Formula & System & Theory & Remark & log10(reaction probability per collision from the gas) at 300 °C, site blocking by the layer ignored \\
\hline
CH$_3$CH$_2$I* → C$_2$H$_5$* + I* on Mo(110) precovered with 4.5 N(CH$_3$)$_2$/nm² & 1.12 nm² surface supercell & harmonic transition-state theory on optB88-vdW//rev-vdW-DF2 & the same calculation in rev-vdW-DF2 missed its lab check on clean surfaces' barriers; the layer rearranges into a higher form than its reference, and a lower one may exist; the barrier may be too low, as DFT didn't follow the whole path; any barrier to entering the layer is left out & 0.0 \\
H$_2$O* → OH* + H* step on the (0001) facet of Ru precovered with 1.3 COD per nm² & 1.59 nm² cell, cod: 1,5-cyclooctadiene & harmonic transition-state theory on optB88-vdW//rev-vdW-DF2 & the same calculation in rev-vdW-DF2 missed its lab check on clean surfaces' barriers; any barrier to entering the layer is left out & -3.5 \\
reaction Ir(EtCp)(chd)* → Ir(chd)* + (EtCp)* on Ir(211) precovered with 1.6 (EtCp) per nm² & 1.82 nm² cell, chd: 1,3-cyclohexadiene & harmonic transition-state theory on RPBE//rev-vdW-DF2 & the barrier may be far too high, as the path may not begin at the reactant's lowest pose; may be too fast, as any rise to the separated fragments isn't counted & -26.4 \\